Computed values

tetragonal germania, molybdenum on the germanium site, net spin 0 μB at charge +2 and 1 μB at charge +1; DD-r2SCAN (remark: such values missed their lab check); Franck–Condon relaxation energy in charge state +2 after a vertical transition from charge state +1 0.91 eV; Huang–Rhys S of the final charge state +2 after a vertical transition at the geometry of charge state +1 21; accepting-mode phonon energy ħΩ for charge state +2, along the +2/+1 configuration coordinate 34 meV; Franck–Condon relaxation energy in charge state +1 after a vertical transition from charge state +2 1.14 eV; Huang–Rhys S of the final charge state +1 after a vertical transition at the geometry of charge state +2 27; accepting-mode phonon energy ħΩ for charge state +1, along the +2/+1 configuration coordinate 36 meV